Simulation summary

r2SCAN meta-GGA run on NbTa5Si4 (P4/m) finished: transverse speed of sound in a polycrystal = 3.252 km/s, elastic Debye temperature = 429.9 K